Calculated properties

Calculations on atomic O on O-precovered Ru(0001) (5.0 O/nm²) (1.59 nm² cell) with optB88-vdW//rev-vdW-DF2 (remark: the same calculation in rev-vdW-DF2 missed its lab check on clean surfaces) yield an energy of formation from H₂O(g) and H₂(g) of -0.10 eV.